Calculated properties

Crystal & Symmetry & Theory & ΔE$_{f}$ [eV/atom] \\
\hline
ScTa$_{5}$ & P-62m & DFT (PBEsol) & 0.31 \\